Crystal; Symmetry; System; Functional; Remark; Result
atomic I adsorbed on Si-terminated IrSi(011) (axes b < a < c) precovered with 4.4 PF3 per nm²; -; 1.57 nm² cell; rev-vdW-DF2; -; "net atoms-in-molecules (AIM) charge of the adsorbate -0.32 e; change in surface work function after adsorption 0.02 eV; ω_max of the adsorbate (harmonic) 127 cm^-1"
indium gallium oxide (amorphous, 1 In per 1 Ga); -; "In atom (neighbours O at 2.08, 2.13, 2.18, 2.26 and 2.30 Å; H at 1.84 Å; nearest metal Ga at 3.09 Å; 1.84 Å from the defect) at an O vacancy holding one H (charge -1; as H on metal; the missing O was bonded to 1 In and 2 Ga; nearest metals Ga at 1.6 Å, Ga at 1.6 Å, In at 2.3 Å, In at 3.4 Å and Ga at 3.6 Å)"; LAK ΔSCF on r2SCAN geometries; "not checked against measurements; a learned potential made the glass; metals trap two of the electrons, and in HSE06 such forms are almost never as stable as charge +1; without the cell's charged background, about 0.2 eV higher per unit of positive charge"; In 3d core-level binding energy shift relative to the In average in the defect-free film -0.29 eV
0.8 O atoms nm⁻² on initially bare Si0.5Ge0.5(100) with p(2×2) buckled dimers; -; 1.23 nm² cell; rev-vdW-DF2//r2SCAN+rVV10; "a rebuilt layer, which a real surface needn't reach; one random arrangement of the alloy; r2SCAN+rVV10 missed its lab check on level shifts"; vacuum level shift relative to the unmodified surface, referenced to the electrostatic potential deep in the slab 0.01 eV
S-substituted GaSb (F-43m, 1.56% S occupancy on the Sb site, 2.7×10²⁰ cm⁻³); -; periodic array of neutral dopants, at the undoped r2SCAN+rVV10 lattice, no spin-orbit coupling; r2SCAN meta-GGA; "not checked against measurements; the sampled k-points may miss some valleys"; Fermi level position above the CBM (pristine host, same electron density, compensating jellium) 0.422 eV
amorphous HfO2 on an amorphous SiO2 substrate; -; "O atom (bonded to 1 O at 1.45 Å and 2 Hf at 2.21 to 2.24 Å; 2.8 Å from the defect's centre; 3.0 Å into the amorphous HfO2 from the interface) at interstitial O (charge +2; 1.8 Å into the amorphous HfO2 from the interface) in a stack"; HSE06 ΔSCF; "atoms' shifts narrowly missed their lab check; one small model of the interface; includes a wider rearrangement of the stack; atoms move off their sites"; EB − ⟨EB⟩ for O 1s (average taken inside the amorphous HfO2 without the defect) 3.39 eV
substitutional C on an O site with added H near the amorphous HfO2/amorphous InGaZn4O7 interface; -; 0.2 Å into the amorphous HfO2 from interface 1; HISS; "one site in one model; includes a wider rearrangement of the stack; the passivant doesn't stay bonded at the defect; not checked against measurements"; "binding energy with respect to atomic H (positive = exothermic binding), q = +4 → +4 1.21 eV; binding energy with respect to atomic H (positive = exothermic binding), q = +3 → +3 2.80 eV; binding energy with respect to atomic H (positive = exothermic binding), q = +2 → +2 1.99 eV; binding energy with respect to atomic H (positive = exothermic binding), q = +1 → +1 3.03 eV; detachment energy of hydrogen as a free atom when the Fermi level lies at the conduction band edge of amorphous InGaZn4O7 2.14 eV"
Hf; P63/mmc; Y diffusion by exchange with a vacancy, on Hf's site, paired with a vacancy of Hf; PBEsol on r2SCAN geometries; not checked against measurements; "migration energy for three-dimensional diffusion 0.97 eV; maximum saddle-point energy of the dopant-moving jumps, with the lowest dopant–vacancy pair as zero 0.42 eV; vacancy–solute binding energy, positive for attraction 0.18 eV"
a 4-atom Mg cluster on Si(100)-(2×1), with one H on each dimer atom; -; lowest flat-lying form; r2SCAN+rVV10; -; "shortest intracluster Mg–Mg distance 2.94 angstrom; closest contact with a surface H atom 2.33 angstrom; cluster-projected net spin moment, Hirshfeld scheme 0.0 μ_B; metal–support adhesion energy of the whole cluster, with the free cluster held in its adsorbed shape (positive if bound) 2.17 eV"
indium zinc oxide (amorphous, 1 In per 3 Zn); -; "O atom (bonded to 4 Zn; 2.95 Å from the defect) at an O vacancy holding one H (charge -1; as H on metal; the missing O was bonded to 2 In and 2 Zn; nearest metals Zn at 1.9 Å, In at 1.9 Å, Zn at 2.1 Å, In at 2.4 Å and Zn at 2.7 Å)"; r2SCAN meta-GGA; "such values missed their lab check; a learned potential made the glass; it may ionize in a larger cell; metals trap two of the electrons, and in HSE06 such forms are almost never as stable as charge +1"; "oxygen-17 quadrupolar coupling C_Q 2.63 MHz; η (EFG) 0.64"
reaction intermediate of Rh(CH2CHCH2)(CO)2 + SiCl(CH3)3 → RhCl(CO)2 + Si(CH2CHCH2)(CH3)3 (ligand exchange, gas phase); -; singlet, whose only reacting bonds are the old Rh-C and the new Rh-Cl; ωB97X-D3(BJ); -; "silicon–carbon distance for the bond that the reaction forms 3.25 angstrom; Mayer bond order (MBO) of the Si–C bond created during the reaction 0.08"
uncovered (110) face of tantalum; -; "surface Ta atom (bonded to H and 10 Ta, and to N of the adsorbate; 0.1 Å above the adsorbate-free surface's top heavy atom) beside the adsorbed product of the step N2H4 → NHNH2* + H* (N2H4 dissociates at a bond to H), coverage 0.81 per nm²"; PBEsol ΔSCF on r2SCAN+rVV10 geometries; the product may have lower forms; "EB(Ta 4f7/2) (EF = 0, calibrated to one experimental line) 22.08 eV; binding energy offset of the tantalum 4f7/2 photoemission peak from the substrate's own peak 0.52 eV"
pristine (10-10) face of AlN; -; ordered monolayer of the sulfonic acid C6H6O3S (R-SO3H → RSO3* + H*, R = phenyl, H* on a surface anion), 2.59 molecules per nm², 2 per cell; rev-vdW-DF2; "this kind of calculation missed its lab check; such tilts were far too large"; average angle between the molecular tails and the surface normal 59.5 °